We ran HISS on interstitial H paired with antisite Si on the N sublattice in beta-Si₃N₄ (on the N site with 3 Si neighbours at a mean 1.74 Å, net spin 1 μB at charge +1 and 0 μB at charge 0) (remark: one charge is never the lowest (negative U); such barriers missed their lab check, and real ones can be far lower) and found that its Marcus capture barrier (electron capture at charge +1) is 2.07 eV and its Marcus capture barrier (hole capture at charge 0) is 0.01 eV. When a single vacancy paired with substitutional As in Ge-I (net spin 1 μB at charge 0 and 0 μB at charge -1) is calculated with HSE06 (remark: the spin is unsure; depends on the cell's size; such barriers missed their lab check, and real ones can be far lower), the Marcus capture barrier (hole capture at charge -1) is 0.01 eV. We ran HISS on a Ru-for-Ti substitution in tetragonal TiSrO₃ (net spin 2 μB at charge 0 and 1 μB at charge -1) (remark: the carrier changes its orbital on the way; depends on the cell's size; may include a distortion of the host itself; such barriers missed their lab check, and real ones can be far lower) and found that its Marcus capture barrier (electron capture at charge 0) is 0.04 eV and its Marcus capture barrier (hole capture at charge -1) is 0.83 eV. When an Ir-for-Al substitution in wurtzite AlN (net spin 1 μB at charge +1 and 2 μB at charge 0) is calculated with HISS (remark: such barriers missed their lab check, and real ones can be far lower), the Marcus capture barrier (hole capture at charge 0) is 1.07 eV. When Te on As's site next to a vacancy of As in zinc-blende GaAs (F-43m) (net spin 1 μB at charge +1 and 0 μB at charge 0) is calculated with r2SCAN (remark: one charge is never the lowest (negative U); other motions may carry the capture; one vibration describes it poorly; from an extrapolated curve; such barriers missed their lab check, and real ones can be far lower), the Marcus capture barrier (electron capture at charge +1) is 0.09 eV. When a vanadium-for-B substitution in cubic BAs (net spin 2 μB at charge 0 and 3 μB at charge -1, in a metastable form at charge -1) is calculated with HISS (remark: such barriers missed their lab check, and real ones can be far lower), the Marcus capture barrier (electron capture at charge 0) is 0.05 eV. When interstitial vanadium paired with substitutional Au in c-Si (net spin 1 μB at charge +1 and 2 μB at charge 0) is calculated with r2SCAN (remark: may be a broken-symmetry spin state; such barriers missed their lab check, and real ones can be far lower), the Marcus capture barrier (hole capture at charge 0) is 0.08 eV. We ran HSE06 on a vacant Se site in 2H-WSe₂ (P6₃/mmc, #194) (net spin 0 μB at charge 0 and 1 μB at charge -1) (remark: such barriers missed their lab check, and real ones can be far lower) and found that its Marcus capture barrier (electron capture at charge 0) is 0.08 eV and its Marcus capture barrier (hole capture at charge -1) is 2.22 eV.